DFT results

When a hydrogen interstitial (Hᵢ) in ZrN (zirconium mononitride) in Fm3̄m, no. 225 (at 1 bar H₂, assuming no compound formation) is calculated with r²SCAN+rVV10 on rescaled r²SCAN geometries (remark: not checked against measurements), the log10 of the hydrogen solubility (atoms per host atom) at 100 °C is -22.6, the log10 of the hydrogen solubility (atoms per host atom) at 400 °C is -14.2 and the log10 of the hydrogen solubility (atoms per host atom) at 800 °C is -10.3.

When the aqueous cleavage of the Si-O bond of Si(OSi(OH)3)F2-OSi(OH)3 (a cluster model of SiO2) by OH⁻ (associative pathway, 3 additional explicit waters, etchant concentration 1 mol/L) is calculated with ωB97M-V/SMD//B3LYP-D4 (remark: this method missed its lab check; the change with temperature is unreliable), the Gibbs free energy barrier at 80 °C (largest rise from the reactants or any preceding minimum) is 51.6 kJ mol⁻¹ and the log10 of the Eyring rate constant per bond (s⁻¹) at 80 °C and 1 M etchant is 5.2.

When the reaction HMe-amd* → Me-amd* + H* on Sc/Si-terminated ScSi(010) (axes c < a < b) (HMe-amd: N,N'-dimethylacetamidine, Me-amd: N,N'-dimethylacetamidinate) is calculated with RPBE//rev-vdW-DF2 (remark: not checked against measurements; the program warned about an electronic state), the reaction energy with each species adsorbed separately is -1.33 eV.

We ran r²SCAN ΔSCF on r²SCAN+rVV10 geometries on a C atom (in C11H25HfN3; bonded to 3 H and N; 3.5 Å above the adsorbate-free surface's top heavy atom) of reacted HfCp(NMe2)3 (turned into C11H25HfN3 (with H2 from the slab, on O)) on α-quartz SiO2(0001) with 9.7 geminal silanols per nm² (coverage 0.70 per nm²) (remark: its lab check passed, but had no case like this; other products may be lower) and found that its C 1s core ionization energy (relative to the vacuum level of the surface with no adsorbate, calibrated using one experimental peak) is 292.36 eV.

We ran rev-vdW-DF2 on the elementary step WCl₆* + Al* → WCl₅* + AlCl* on W(110) (remark: this method missed its lab check; a lower minimum lies just before the saddle; the saddle is mainly another motion than the bond's breaking; further bonds break past the saddle; the top lies below the separated reactants or products) and found that its activation barrier with respect to the separately adsorbed reactants is -0.03 eV.

We ran HSE06 on r²SCAN geometries on an In atom (bonded to 6 O; to 5 O without the defect; 3.60 Å from the defect) at an O vacancy (charge 0; the missing O was bonded to 3 In and 1 Ga; nearest metals In at 2.0 Å, In at 2.1 Å, In at 2.3 Å, Ga at 2.6 Å and In at 3.5 Å) in amorphous In-Ga-Zn oxide (In:Ga:Zn = 5:1:3) (remark: such values missed their lab check, which had only other elements; a learned potential made the glass; it may ionize in a larger cell) and found that its quadrupole coupling constant C_Q of ¹¹⁵In is -333 MHz.

When a Zn atom (bonded to 4 O; 3.34 Å from the defect) at an O vacancy (charge +2; the missing O was bonded to 2 In and 2 Zn; nearest metals Zn at 2.1 Å, In at 2.1 Å, In at 2.5 Å, Zn at 2.7 Å and Zn at 3.3 Å) in a-InGaZnO (In:Ga:Zn = 1:1:2) is calculated with HSE06 on r²SCAN geometries (remark: such values missed their lab check; a learned potential made the glass), the ⁶⁷Zn quadrupole coupling C_Q (eQV_zz/h) is -27.0 MHz.

We ran HSE06 on r²SCAN geometries on a Ga atom (bonded to 5 O at 1.88 to 2.16 Å) in indium gallium oxide (amorphous, 1 In per 1 Ga) (melt-quench model no. 2, without defects) (remark: such values missed their lab check; a learned potential made the glass) and found that its ⁷¹Ga quadrupole coupling C_Q (eQV_zz/h) is -10.2 MHz.

When the gas-phase dissociation NiCl2(OMe2)⁺ → NiCl2⁺ + Me2O is calculated with ωB97M-V//ωB97X-D3(BJ) (remark: not checked against measurements; a ground state's spin is unsure; spin-contaminated), the dissociation energy D_0 is 2.50 eV.

When the gas-phase reaction GeF2 → GeF + F is calculated with r²SCAN-D4//PBE0-D3(BJ), the bond dissociation energy at 298 K (as an enthalpy) is 550.4 kJ mol⁻¹.

We ran scalar-relativistic CCSD(T) on a two-atom system of uncharged Al and Ba in free space (lowest electronic state found, head-on collision, vs. center-of-mass energy) (remark: not checked against measurements) and found that its turning-point distance for a collision energy of 1000 eV is 0.555 Å.

We ran B2GP-PLYP-D3(BJ)//ωB97X-D3(BJ) on the gas-phase dissociative electron attachment e⁻ + Ta(NtBu)F3 → TaF3⁻ + NtBu (remark: not checked against measurements) and found that its thermodynamic threshold energy at 0 K is 5.42 eV.

When interstitial O near the interface of HfO2/SiO2 on Si(001) (1.1 Å into the amorphous SiO2 from interface 1, the upper (001) face of Si against SiO2, bonded to 2 Si at charge 0, bonded to 2 Si at charge -2) is calculated with DFT (r2SCAN) (remark: one site in one model; one charge is only metastable; the defect moves or rebonds away from this site; not converged with the cell's size; its depth differs with its charge; the same calculation in HSE06 missed its lab check), the Et − Ev (0/-1), Si is 5.05 eV and the Et − Ev (-1/-2), Si is -3.66 eV.

We ran RPBE//rev-vdW-DF2 on NH₂ on F-precovered Mo(110) (7.1 F/nm²) (slab area 1.12 × 10⁻¹⁴ cm² per cell) (remark: the same calculation in rev-vdW-DF2 missed its lab check on clean surfaces) and found that its formation energy relative to NH₃(g) and H₂(g) is -0.37 eV and its shift in adsorption energy vs. the clean surface (positive if weaker) is 0.36 eV.

We ran PW6B95-D3(BJ)//ωB97X-D3(BJ) on the reactant complex of the gas-phase reaction HfCp2Cl2 + HOSiH2OSiH2OH → Hf(OSiH2OSiH2OH)Cp2Cl + HCl (singlet; path: proton relay through the neighboring OH; second reactant: a molecular model of a pair of neighbouring silanols; surface modeled: silica) (remark: not checked against measurements) and found that its enthalpy relative to the separated reactants at 298 K is -44.1 kJ mol⁻¹.

When the initial uptake of (2,4-dimethylpentadienyl)(ethylcyclopentadienyl)ruthenium after the inhibitor pyridine (100 Pa; a full layer wherever it stays) on bare TiN(100) vs. amorphous SiO₂ (4.1 OH nm⁻²) (precursor partial pressure 10 Pa) is calculated with transition-state theory on rev-vdW-DF2//r²SCAN+rVV10 (no better than guessing on published processes) (remark: this method missed its lab check on sticking probabilities; first steps on ideal surfaces, not a film's selectivity; one patch of a glass that a learned potential made; the limits are for a further step that takes 1 s or no time; the slab has a lower form; this approach missed its lab check on selectivity; uptake on SiO2 is rough; uptake on TiN(100) may be too low), the lower limit of the base-10 logarithm of the rate of uptake on TiN(100) relative to that on SiO₂ at 150 °C is -88.9 and the upper bound on log10(r_TiN(100)/r_SiO₂) at 150 °C is -79.4.